First-principles data

r2SCAN+rVV10 gives NiHfF₇ in P2/c, No. 13 a largest atomic moment of 2.14 μB, a magnetisation of 0.00 T and a lead of parallel spins over the best other order of -40 meV per magnetic atom.
DFT-r2SCAN predicts that Ca₃Sn₂O₇ in Amm2, No. 38 has an energy of formation of -2.58 eV/atom.
DFT-r2SCAN predicts that RhPt₆Ge in I4mm, No. 107 has a net moment of 0.00 μB/atom.
r2SCAN+rVV10 gives IrIn16Sb16 in I-43m an energy of formation of -0.09 eV/atom.
r2SCANh predicts that AgCu₂O₄ in C2/m, No. 12 has a calculated band gap of 0.00 eV.
r2SCAN+D4 predicts that LaBiOS₂ in C2/m, No. 12 has a net moment of 0.00 μB/atom.
r2SCAN+U predicts that Ba₃PdV₄(PO₄)₈ in C2, No. 5 has a calculated band gap of 0.68 eV.
r2SCAN+rVV10 gives magnesium dichloride in I4̄2d, No. 122 a net moment of 0.00 μB/atom.
DFT-r2SCAN predicts that BaAs in P-62m has a net moment of 0.00 μB/atom.
the study of a defect (r2SCAN, against HSE06's band edges) predicts that a P atom occupying a S lattice site in Ag₂CdGeS₄ in Pna2₁, No. 33 has a defect's formation energy in mid-gap, under the growth that favours it of 1.11 eV.
r2SCAN+rVV10 predicts that the (110) surface of RhZn2Ga in Cmme has a work function of 4.71 eV.
DFT-r2SCAN gives Pd₄PbP₈ in P1̄, No. 2 an energy of formation of -0.39 eV/atom.
r2SCAN+rVV10 predicts that LiCa₂ICl₃F in P1̄, No. 2 has a shear modulus of 5 GPa and a Young's modulus of 14 GPa.
DFT-r2SCAN gives K4MgWN4 in I222 a net moment of 0.00 μB/atom.
DFT-r2SCAN predicts that MoPt2 in P2/m has an energy of formation of -0.26 eV/atom.
DFT-r2SCAN predicts that the (010) surface of Li4MgCd2ZnTe4Br4 in Pmc21 has an ionization energy of 4.70 eV.